Relaxed structures from a DFT study of these cases:
- In on Si's site with added H near the interface of Si3N4 on Si(001)
- In on Si's site near the interface of Si3N4 on Si(001)

They can include metastable forms and reference structures, such as a clean host or a free molecule. Learned potentials proposed many of the starting structures, and made any amorphous part.

A periodic cell (H19InN72Si162), relaxed in r2SCAN:
254
Lattice="11.5491 0 0 0 11.5491 0 0.5542 0.4135 28.1478" pbc="T T T"
N 6.865 3.533 0.017
Si 6.567 8.956 0.038
N 11.406 5.031 0.084
N 6.563 10.644 0.114
H 0.113 5.994 0.266
N 4.043 3.931 0.456
N 4.163 0.232 0.563
Si 9.719 0.464 0.789
Si 9.928 4.56 0.972
Si 9.723 8.472 0.966
Si 2.485 3.46 1.136
Si 5.646 3.798 1.203
Si 2.556 11.523 1.228
Si 2.817 7.728 1.308
Si 5.651 11.421 1.403
Si 5.211 7.837 1.532
Si 9.971 2.373 2.21
Si 2.13 5.664 2.321
Si 9.772 6.394 2.363
Si 5.885 5.809 2.488
Si 9.632 10.213 2.471
Si 5.997 1.921 2.568
Si 2.169 9.641 2.558
Si 2.271 1.807 2.696
Si 5.716 9.683 2.914
Si 8.039 2.165 3.715
Si 7.871 6.05 3.748
Si 0.192 6.055 3.676
Si 0.105 9.892 3.745
Si 0.205 2.151 3.777
Si 3.968 5.771 3.868
Si 7.823 9.855 3.935
Si 4.149 1.932 4.046
Si 3.841 9.737 4.206
Si 0.187 4.114 5.093
Si 7.929 4.085 5.1
Si 0.18 7.928 5.104
Si 0.168 0.226 5.18
Si 7.893 0.273 5.213
Si 7.846 7.886 5.208
Si 4.048 3.931 5.287
Si 3.951 7.699 5.295
Si 4.006 0.123 5.482
Si 2.064 4.036 6.549
Si 6.021 4.037 6.546
Si 9.83 4.067 6.494
Si 9.814 7.855 6.487
Si 9.811 0.181 6.583
Si 2.025 7.847 6.588
Si 5.929 7.838 6.574
Si 2.014 0.203 6.676
Si 6.014 0.187 6.673
Si 9.814 2.161 7.893
Si 2.056 5.939 7.942
Si 5.969 5.939 7.942
Si 9.818 5.973 7.89
Si 9.809 9.74 7.891
Si 2.038 2.157 7.97
Si 5.979 2.151 7.964
Si 5.973 9.749 7.952
Si 2.069 9.761 7.953
Si 4.009 2.159 9.277
Si 7.915 2.159 9.295
Si 11.684 2.159 9.33
Si 4.009 5.963 9.272
Si 7.905 5.975 9.27
Si 11.701 5.954 9.302
Si 7.906 9.711 9.286
Si 11.699 9.717 9.301
Si 4.02 9.77 9.287
Si 7.93 11.7 10.524
Si 4.018 0.184 10.568
Si 11.683 11.692 10.551
Si 4 4.075 10.665
Si 7.904 4.106 10.667
Si 11.705 4.094 10.703
Si 4.016 7.848 10.694
Si 7.873 7.822 10.73
Si 11.731 7.819 10.738
Si 6.006 0.186 11.823
Si 2.053 11.719 11.866
Si 9.8 11.667 11.94
Si 5.947 4.138 11.985
Si 2.092 4.118 12.056
Si 9.801 4.075 12.073
Si 2.127 7.839 12.128
Si 5.914 7.838 12.105
Si 9.799 7.783 12.098
Si 6.096 2.126 13.102
Si 1.975 2.089 13.174
Si 9.819 2.057 13.249
Si 9.798 9.761 13.34
Si 2.075 9.878 13.324
Si 5.978 9.894 13.269
Si 2.154 5.938 13.624
Si 5.875 5.919 13.578
Si 9.806 5.915 13.584
In 4.07 1.905 14.515
Si 7.896 2.01 14.503
Si 11.708 2.017 14.571
Si 4.048 10.078 14.581
Si 7.866 9.739 14.667
Si 11.708 9.783 14.706
Si 7.816 5.844 14.915
Si 11.762 5.926 14.987
Si 4.031 6.04 15.191
H 3.866 3.499 15.487
Si 7.85 11.719 15.912
Si 4.136 8.306 15.997
Si 11.654 11.729 16.013
Si 7.861 3.73 16.057
Si 11.723 3.782 16.083
Si 7.777 7.864 16.14
Si 11.841 7.983 16.242
Si 4.034 11.739 16.299
Si 3.983 4.084 16.913
H 9.61 9.792 17.14
Si 9.687 0.673 17.279
Si 9.795 3.148 17.278
Si 9.742 8.302 17.308
Si 2.348 8.698 17.41
Si 6.074 11.669 17.436
Si 1.98 11.778 17.433
Si 5.941 8.543 17.488
Si 6.187 3.211 17.657
Si 1.783 3.315 17.76
N 6.181 10.114 18.242
N 2.067 10.24 18.296
N 6.315 1.548 18.468
N 1.612 1.643 18.503
N 2.765 7.441 18.554
N 5.657 7.356 18.729
H 6.369 6.63 18.777
N 9.806 3.997 18.872
N 6.669 4.337 18.95
H 11.581 7.184 18.907
H 6.948 10.064 18.927
N 1.315 4.538 18.953
N 4.018 5.091 19.405
Si 4.178 6.84 19.402
Si 9.913 11.157 19.41
Si 1.349 7.336 19.55
N 11.11 9.889 19.472
Si 9.806 8.713 19.618
Si 8.238 4.068 19.681
Si 11.321 4.252 19.769
Si 1.218 10.146 19.823
Si 0.768 1.367 20.067
N 8.727 10.077 20.124
N 10.653 0.873 20.238
Si 6.434 1.684 20.224
Si 5.382 4.298 20.183
Si 2.462 4.895 20.266
H 10.033 1.657 20.409
N 7.836 2.622 20.626
N 1.621 8.729 20.57
N 5.115 2.703 20.694
N 0.5 2.929 20.665
N 1.748 6.332 20.824
N 1.573 11.535 20.832
H 4.009 10.267 20.865
N 9.29 7.761 20.991
H 6.134 8.673 21.03
N 8.398 5.051 21.094
N 4.157 7.167 21.176
N 10.953 5.074 21.276
N 6 0.56 21.505
Si 2.581 7.725 21.537
H 6.523 5.798 21.587
Si 8.347 9.215 21.607
N 5.784 5.109 21.652
Si 9.598 6.155 21.689
N 6.621 9.211 21.747
N 3.103 4.374 21.803
N 3.992 10.398 21.879
Si 8.307 3.592 22.003
Si 11.253 3.494 22.053
Si 4.892 1.794 22.152
Si 4.292 5.706 22.211
Si 2.657 11.473 22.235
Si 5.704 10.571 22.292
N 3.177 1.576 22.357
N 9.791 2.783 22.39
H 11.603 8.766 22.486
Si 2.513 3.108 22.831
H 11.034 11.57 22.795
N 11.317 7.974 23.05
N 2.425 8.076 23.123
N 0.831 3.045 23.217
N 8.972 9.54 23.232
N 9.298 6.419 23.422
N 7.995 3.809 23.714
N 5.45 2.035 23.807
Si 9.827 8.086 23.832
N 2.109 10.837 23.811
N 10.902 11.524 23.806
N 8.23 0.944 23.852
Si 9.111 2.414 23.909
N 4.229 5.948 23.912
Si 1.113 7.431 23.936
N 6.059 10.824 24
N 1.366 5.787 24.085
H 4.449 7.924 24.238
Si 9.238 11.082 24.175
Si 2.68 9.246 24.324
Si 6.596 0.882 24.437
N 3.093 3.531 24.367
H 0.605 5.272 24.519
Si 8.399 5.328 24.481
Si 2.834 5.204 24.742
N 4.314 8.822 24.693
Si 11.991 2.743 24.839
Si 0.807 11.539 24.771
N 7.051 6.304 24.884
Si 5.504 5.641 25.016
N 10.284 2.509 25.076
Si 4.477 2.797 25.062
N 1.415 8.432 25.331
Si 5.569 9.77 25.286
N 1.303 1.486 25.526
N 10.107 8.398 25.555
N 5.248 4.14 25.785
N 11.955 4.086 25.896
N 8.819 10.839 25.851
N 9.124 4.888 26.01
N 11.895 10.715 26.143
N 6.585 1.012 26.18
N 3.933 1.732 26.304
Si 10.316 3.725 26.25
N 6.991 8.842 26.276
Si 11.672 9.037 26.264
Si 6.776 7.079 26.442
Si 8.828 9.227 26.351
N 2.821 5.339 26.481
N 4.757 10.581 26.517
N 5.2 6.52 26.566
Si 2.315 1.718 26.932
Si 5.045 0.637 26.992
H 4.049 10.04 26.995
Si 8.011 11.943 27.024
Si 4.449 5.063 27.066
Si 1.423 4.577 27.154
H 10.276 3.264 27.635
Si 8.59 5.087 27.678
N 7.799 6.587 27.685
Si 12.005 11.081 27.821
N 9.042 1.336 27.89
N 2.064 3.182 27.929
H 2.993 8.329 28.025
N 11.612 9.251 28.028
N 2.046 11.885 27.985
H 7.76 2.979 28.108
H 8.39 7.316 28.073
N 8.849 9.005 28.06

A periodic cell (H19InN72Si162, charge +1, net moment 1 μB), relaxed in r2SCAN:
254
Lattice="11.5491 0 0 0 11.5491 0 0.5542 0.4135 28.1478" pbc="T T T"
N 6.866 3.533 0.027
Si 6.565 8.956 0.04
N 11.411 5.026 0.101
N 6.567 10.645 0.128
H 0.103 5.997 0.261
N 4.042 3.928 0.465
N 4.162 0.229 0.575
Si 9.721 0.458 0.795
Si 9.928 4.558 0.976
Si 9.721 8.471 0.967
Si 2.485 3.455 1.142
Si 5.644 3.797 1.21
Si 2.555 11.524 1.236
Si 2.815 7.728 1.318
Si 5.651 11.42 1.411
Si 5.211 7.838 1.538
Si 9.969 2.37 2.222
Si 2.129 5.664 2.334
Si 9.771 6.394 2.374
Si 5.884 5.809 2.496
Si 9.631 10.206 2.485
Si 5.997 1.92 2.578
Si 2.165 9.637 2.571
Si 2.271 1.807 2.709
Si 5.714 9.678 2.926
Si 8.039 2.164 3.724
Si 0.191 6.053 3.684
Si 0.206 2.15 3.786
Si 7.871 6.049 3.755
Si 0.101 9.891 3.756
Si 3.968 5.77 3.877
Si 7.819 9.858 3.945
Si 4.151 1.933 4.053
Si 3.838 9.741 4.215
Si 0.186 4.115 5.105
Si 7.929 4.084 5.109
Si 0.177 7.928 5.118
Si 0.167 0.227 5.19
Si 7.894 0.275 5.223
Si 7.846 7.886 5.218
Si 4.049 3.93 5.298
Si 3.955 7.697 5.304
Si 4.007 0.123 5.493
Si 9.83 4.066 6.503
Si 9.811 7.857 6.5
Si 9.811 0.182 6.592
Si 2.065 4.037 6.557
Si 6.024 4.037 6.554
Si 5.932 7.84 6.584
Si 2.024 7.852 6.594
Si 2.013 0.206 6.683
Si 6.015 0.188 6.681
Si 9.814 2.16 7.903
Si 2.059 5.941 7.947
Si 9.817 5.971 7.901
Si 9.811 9.747 7.903
Si 2.039 2.158 7.977
Si 5.979 2.15 7.971
Si 5.969 5.937 7.95
Si 2.072 9.767 7.961
Si 5.975 9.752 7.961
Si 4.01 2.162 9.282
Si 7.914 2.16 9.303
Si 11.685 2.161 9.336
Si 4.011 5.968 9.277
Si 7.904 5.977 9.281
Si 11.702 5.96 9.307
Si 7.906 9.711 9.296
Si 11.701 9.719 9.31
Si 4.022 9.769 9.292
Si 7.933 11.702 10.532
Si 4.02 0.185 10.568
Si 11.688 11.697 10.557
Si 3.999 4.078 10.665
Si 7.902 4.101 10.675
Si 11.706 4.097 10.705
Si 7.874 7.823 10.738
Si 11.734 7.823 10.745
Si 4.018 7.851 10.7
Si 6.002 0.182 11.829
Si 2.06 11.717 11.871
Si 9.804 11.667 11.948
Si 5.94 4.146 11.992
Si 2.092 4.129 12.057
Si 9.802 4.079 12.08
Si 2.13 7.84 12.134
Si 5.915 7.838 12.11
Si 9.802 7.785 12.104
Si 6.102 2.126 13.093
Si 1.977 2.097 13.162
Si 9.823 2.059 13.251
Si 9.801 9.761 13.346
Si 2.077 9.878 13.33
Si 5.981 9.89 13.276
Si 2.155 5.942 13.632
Si 5.874 5.923 13.587
Si 9.807 5.918 13.59
In 4.07 1.914 14.526
Si 7.891 2.013 14.514
Si 11.719 2.021 14.582
Si 4.051 10.076 14.587
Si 7.867 9.738 14.674
Si 11.712 9.783 14.713
Si 7.817 5.846 14.921
Si 11.764 5.928 14.993
Si 4.031 6.041 15.2
H 3.857 3.504 15.498
Si 7.856 11.717 15.916
Si 4.137 8.306 16.004
Si 11.653 11.73 16.016
Si 7.861 3.735 16.065
Si 11.723 3.787 16.09
Si 7.781 7.865 16.146
Si 11.841 7.984 16.248
Si 4.041 11.74 16.299
Si 3.981 4.09 16.928
H 9.609 9.793 17.14
Si 9.69 0.676 17.288
Si 9.795 3.151 17.286
Si 9.743 8.305 17.316
Si 2.349 8.698 17.417
Si 6.08 11.67 17.447
Si 1.981 11.782 17.442
Si 5.942 8.542 17.496
Si 6.188 3.212 17.667
Si 1.78 3.317 17.77
N 6.184 10.114 18.245
N 2.065 10.243 18.296
N 6.316 1.548 18.474
N 1.609 1.643 18.506
N 2.764 7.44 18.558
N 5.655 7.355 18.733
H 6.373 6.637 18.796
N 9.805 3.997 18.878
H 11.581 7.185 18.911
H 6.938 10.063 18.944
N 6.668 4.336 18.957
N 1.312 4.539 18.959
N 4.016 5.089 19.407
Si 4.176 6.839 19.409
Si 9.912 11.157 19.42
N 11.11 9.89 19.475
Si 1.349 7.335 19.556
Si 9.805 8.713 19.627
Si 8.236 4.068 19.69
Si 11.319 4.252 19.778
Si 1.218 10.147 19.831
Si 0.767 1.368 20.078
N 8.726 10.078 20.131
N 10.652 0.875 20.242
Si 6.434 1.683 20.236
Si 5.38 4.296 20.192
Si 2.461 4.894 20.274
H 10.032 1.657 20.422
N 7.836 2.621 20.633
N 1.624 8.729 20.573
N 5.113 2.701 20.699
N 0.501 2.93 20.673
N 1.747 6.333 20.83
N 1.573 11.536 20.837
H 4.008 10.267 20.874
N 9.289 7.761 20.997
H 6.128 8.663 21.049
N 8.397 5.051 21.101
N 4.156 7.165 21.181
N 10.952 5.074 21.284
N 5.999 0.559 21.514
Si 2.582 7.726 21.543
H 6.523 5.796 21.594
Si 8.344 9.214 21.616
N 5.783 5.108 21.658
Si 9.597 6.155 21.697
N 3.103 4.374 21.81
N 6.619 9.21 21.755
N 3.99 10.397 21.887
Si 8.306 3.592 22.012
Si 11.252 3.494 22.062
Si 4.89 1.793 22.16
Si 4.292 5.705 22.219
Si 2.656 11.473 22.244
Si 5.703 10.569 22.301
N 3.176 1.576 22.365
N 9.79 2.782 22.397
H 11.602 8.768 22.496
Si 2.512 3.107 22.84
H 11.034 11.568 22.805
N 11.315 7.972 23.056
N 2.424 8.075 23.129
N 0.829 3.044 23.227
N 8.971 9.54 23.24
N 9.296 6.419 23.429
N 7.994 3.809 23.722
N 5.448 2.034 23.816
Si 9.826 8.085 23.839
N 2.107 10.836 23.818
N 10.9 11.524 23.815
N 8.229 0.943 23.86
Si 9.109 2.414 23.917
N 4.227 5.947 23.921
Si 1.111 7.428 23.942
N 6.057 10.823 24.009
N 1.365 5.785 24.092
H 4.447 7.922 24.25
Si 9.237 11.082 24.181
Si 2.678 9.245 24.331
Si 6.594 0.882 24.445
N 3.092 3.53 24.375
H 0.602 5.27 24.522
Si 8.396 5.329 24.488
Si 2.832 5.202 24.749
N 4.311 8.821 24.703
Si 11.988 2.741 24.848
Si 0.806 11.538 24.779
N 7.049 6.304 24.893
Si 5.503 5.641 25.024
N 10.281 2.508 25.086
Si 4.475 2.796 25.069
N 1.413 8.429 25.337
Si 5.566 9.77 25.294
N 1.3 1.484 25.537
N 10.105 8.396 25.562
N 5.247 4.138 25.794
N 11.951 4.084 25.908
N 8.82 10.839 25.86
N 9.122 4.891 26.018
N 6.585 1.011 26.19
N 11.895 10.712 26.152
N 3.933 1.731 26.314
Si 10.311 3.726 26.257
N 6.991 8.842 26.288
Si 11.671 9.034 26.268
Si 8.828 9.227 26.357
N 2.82 5.336 26.49
Si 6.773 7.078 26.451
N 4.76 10.578 26.532
N 5.198 6.518 26.578
Si 2.314 1.716 26.939
Si 5.045 0.636 27
H 4.043 10.04 26.999
Si 8.011 11.942 27.03
Si 4.448 5.06 27.072
Si 1.423 4.575 27.162
H 10.263 3.268 27.645
Si 8.588 5.089 27.684
N 7.794 6.587 27.699
Si 12.007 11.074 27.828
N 9.044 1.333 27.902
N 2.062 3.179 27.939
H 2.986 8.324 28.035
N 11.613 9.246 28.036
N 2.044 11.884 27.998
H 7.757 2.978 28.112
H 8.39 7.316 28.081
N 8.848 9.005 28.068

A periodic cell (H19InN72Si162, charge -1, net moment 1 μB), relaxed in r2SCAN:
254
Lattice="11.5491 0 0 0 11.5491 0 0.5542 0.4135 28.1478" pbc="T T T"
N 6.86 3.528 0.015
Si 6.565 8.95 0.043
N 11.397 5.028 0.084
N 6.558 10.638 0.116
H 0.118 5.983 0.287
N 4.039 3.925 0.458
N 4.16 0.224 0.566
Si 9.714 0.459 0.796
Si 9.921 4.557 0.977
Si 9.719 8.468 0.97
Si 2.48 3.457 1.142
Si 5.642 3.791 1.207
Si 2.551 11.517 1.231
Si 2.816 7.721 1.307
Si 5.647 11.412 1.409
Si 5.208 7.826 1.531
Si 9.969 2.37 2.213
Si 2.127 5.66 2.325
Si 9.769 6.391 2.365
Si 5.884 5.8 2.491
Si 9.632 10.208 2.474
Si 5.994 1.913 2.57
Si 2.165 9.631 2.557
Si 2.266 1.8 2.696
Si 5.715 9.669 2.916
Si 8.037 2.157 3.713
Si 0.188 6.046 3.679
Si 7.869 6.039 3.748
Si 0.105 9.881 3.747
Si 0.202 2.142 3.779
Si 3.965 5.763 3.868
Si 7.824 9.841 3.936
Si 4.144 1.925 4.044
Si 3.838 9.723 4.204
Si 0.188 4.105 5.095
Si 7.93 4.074 5.103
Si 0.179 7.918 5.11
Si 0.168 0.215 5.18
Si 7.894 0.262 5.211
Si 7.847 7.872 5.213
Si 4.046 3.922 5.289
Si 3.946 7.687 5.3
Si 4.005 0.111 5.476
Si 6.021 4.028 6.546
Si 9.834 4.053 6.497
Si 9.815 7.837 6.496
Si 9.811 0.166 6.581
Si 2.064 4.022 6.553
Si 2.019 7.829 6.595
Si 5.928 7.825 6.575
Si 2.014 0.186 6.674
Si 6.012 0.175 6.667
Si 9.818 2.143 7.887
Si 2.06 5.922 7.949
Si 5.972 5.926 7.943
Si 9.832 5.952 7.9
Si 5.966 9.739 7.947
Si 9.794 9.73 7.888
Si 2.044 2.139 7.967
Si 5.981 2.138 7.958
Si 2.061 9.746 7.951
Si 4.013 2.141 9.274
Si 7.92 2.146 9.288
Si 11.689 2.135 9.327
Si 4.013 5.948 9.276
Si 11.716 5.92 9.325
Si 7.913 5.969 9.265
Si 4.012 9.747 9.281
Si 7.892 9.707 9.291
Si 11.685 9.69 9.293
Si 7.904 11.698 10.536
Si 11.654 11.665 10.539
Si 4.011 0.162 10.558
Si 11.737 4.047 10.733
Si 4.032 4.056 10.662
Si 7.925 4.094 10.65
Si 4.015 7.833 10.698
Si 7.87 7.813 10.73
Si 11.728 7.801 10.743
Si 2.034 11.648 11.832
Si 5.973 11.709 11.839
Si 9.779 11.655 11.944
Si 5.982 4.126 11.971
Si 2.149 4.097 12.087
Si 9.808 4.069 12.072
Si 2.123 7.814 12.127
Si 5.916 7.815 12.103
Si 9.794 7.775 12.098
Si 1.845 2.026 13.115
Si 6.023 2.113 13.091
Si 9.758 2.051 13.243
Si 9.793 9.75 13.346
Si 2.077 9.846 13.333
Si 5.978 9.864 13.271
Si 2.161 5.927 13.635
Si 5.877 5.897 13.571
Si 9.804 5.91 13.582
H 2.818 1.547 14.175
Si 7.838 2.008 14.505
Si 11.625 2.018 14.588
Si 4.056 10.067 14.578
Si 7.862 9.733 14.677
Si 11.707 9.778 14.712
In 4.362 2.368 14.922
Si 7.813 5.837 14.918
Si 11.758 5.925 14.989
Si 4.035 5.973 15.186
Si 7.836 11.717 15.922
Si 4.137 8.276 15.985
Si 11.654 11.723 16.022
Si 7.848 3.732 16.07
Si 11.725 3.791 16.094
Si 7.772 7.859 16.148
Si 11.848 7.98 16.25
Si 4.052 11.754 16.229
Si 3.977 4.019 16.775
H 9.604 9.787 17.154
Si 9.681 0.675 17.276
Si 9.793 3.15 17.278
Si 9.742 8.296 17.308
Si 2.365 8.702 17.407
Si 6.051 11.67 17.441
Si 2.01 11.792 17.416
Si 5.931 8.541 17.491
Si 6.16 3.246 17.671
Si 1.813 3.336 17.751
N 6.161 10.115 18.253
N 2.084 10.253 18.288
N 6.289 1.559 18.473
N 1.637 1.655 18.494
N 2.776 7.456 18.568
H 6.358 6.619 18.764
N 5.667 7.365 18.75
N 9.808 3.999 18.875
H 11.588 7.196 18.917
H 6.931 10.062 18.932
N 6.668 4.354 18.973
N 1.327 4.548 18.959
Si 4.185 6.853 19.423
Si 9.92 11.157 19.399
N 4.025 5.12 19.47
N 11.12 9.891 19.463
Si 1.358 7.349 19.556
Si 9.817 8.711 19.617
Si 8.239 4.072 19.683
Si 11.33 4.256 19.766
Si 1.23 10.156 19.812
Si 0.783 1.375 20.051
N 8.74 10.078 20.127
N 10.667 0.877 20.218
Si 6.426 1.694 20.224
Si 5.385 4.318 20.209
Si 2.469 4.91 20.279
H 10.047 1.664 20.375
N 7.838 2.62 20.625
N 1.627 8.745 20.575
N 5.12 2.72 20.715
N 0.504 2.93 20.662
N 1.749 6.349 20.836
N 1.581 11.545 20.826
H 4.005 10.263 20.871
N 9.298 7.762 20.996
H 6.139 8.683 21.025
N 8.402 5.049 21.101
N 4.163 7.192 21.2
N 10.957 5.072 21.279
N 5.996 0.567 21.509
Si 2.584 7.74 21.544
H 6.522 5.814 21.625
Si 8.351 9.217 21.605
N 5.789 5.118 21.689
Si 9.601 6.153 21.691
N 6.625 9.219 21.744
N 3.092 4.385 21.824
N 3.991 10.402 21.884
Si 11.255 3.49 22.049
Si 8.309 3.588 22.003
Si 4.893 1.801 22.16
Si 4.287 5.718 22.221
Si 2.656 11.479 22.234
Si 5.705 10.576 22.291
N 3.178 1.581 22.366
N 9.793 2.778 22.39
H 11.6 8.757 22.48
Si 2.511 3.112 22.84
H 11.031 11.571 22.798
N 11.314 7.974 23.056
N 2.418 8.082 23.131
N 0.827 3.042 23.22
N 8.969 9.539 23.235
N 9.295 6.418 23.426
N 7.997 3.805 23.714
N 5.448 2.036 23.818
Si 9.823 8.085 23.834
N 2.106 10.84 23.812
N 10.898 11.523 23.808
N 8.228 0.943 23.855
Si 9.111 2.412 23.909
N 4.218 5.953 23.926
Si 1.109 7.434 23.943
N 6.057 10.824 24.001
N 1.359 5.79 24.097
H 4.441 7.923 24.242
Si 9.234 11.08 24.177
Si 2.676 9.251 24.329
Si 6.593 0.882 24.442
N 3.086 3.531 24.379
H 0.596 5.276 24.528
Si 8.395 5.324 24.482
N 4.311 8.822 24.695
Si 11.988 2.742 24.841
Si 2.827 5.205 24.75
Si 0.803 11.539 24.774
N 7.045 6.298 24.886
Si 5.498 5.64 25.021
N 10.283 2.505 25.078
Si 4.471 2.796 25.07
N 1.412 8.435 25.338
Si 5.568 9.769 25.286
N 1.3 1.484 25.529
N 10.103 8.396 25.556
N 5.243 4.139 25.792
N 11.95 4.083 25.901
N 8.814 10.836 25.852
N 9.12 4.883 26.011
N 11.887 10.716 26.146
N 6.583 1.01 26.185
N 3.93 1.728 26.309
Si 10.311 3.721 26.253
N 6.989 8.838 26.273
Si 11.667 9.038 26.267
Si 6.773 7.076 26.443
Si 8.823 9.224 26.353
N 2.816 5.34 26.489
N 4.755 10.579 26.517
N 5.198 6.518 26.572
Si 2.311 1.715 26.936
Si 5.043 0.633 26.997
H 4.053 10.033 27
Si 8.007 11.938 27.028
Si 4.445 5.062 27.072
Si 1.419 4.574 27.159
H 10.268 3.254 27.635
Si 8.587 5.081 27.68
N 7.799 6.583 27.683
Si 12 11.078 27.826
N 9.041 1.33 27.891
N 2.06 3.178 27.929
H 2.989 8.322 28.023
N 11.607 9.248 28.029
N 2.043 11.88 27.986
H 7.756 2.975 28.108
H 8.389 7.312 28.075
N 8.846 9.002 28.061
